compound  symmetry  functional  remark  relative energy E_rel (reference: Cmme structure) [meV/atom]
SnIn  No. 221  DFT-r2SCAN  doubtful  28.80
WNb  No. 166  MACE-MPA-0 (machine-learned potential)  -  385.0